Calculated properties

Experimentally, AgGaSe2 (I-42d) has a density of 5.76 g/cm³. AgGaSe2 in Ama2 was studied in DFT-r2SCAN, where its density equals 5.537 g/cm3, its average nearest-neighbor distance ⟨dNN⟩ equals 2.447 Å, its lattice constant a equals 8.360 Å, its lattice constant b equals 8.448 Å and its lattice constant c equals 11.40 Å. Within DFT-PBEsol, NaInHfF6 in P312 is found to have a density of 4.344 g/cm3, an average nearest-neighbor distance ⟨dNN⟩ of 2.127 Å, a lattice constant a of 5.877 Å and a mean bond length between the Hf site and its 6 nearest neighbours of 2.011 Å. Ti3V3MoCo in R-3 was studied in DFT-r2SCAN, where its density equals 6.538 g/cm3, its average nearest-neighbor distance ⟨dNN⟩ equals 2.423 Å, its lattice constant a equals 6.784 Å, its lattice constant c equals 17.25 Å and its mean bond length between the Co site and its 12 nearest neighbours equals 2.697 Å. Fe3Rh in Fm-3m was studied in DFT-PBEsol, where its density equals 9.242 g/cm3, its average nearest-neighbor distance ⟨dNN⟩ equals 2.508 Å, its lattice constant a equals 5.793 Å and its mean bond length between the Rh site and its 8 nearest neighbours equals 2.508 Å.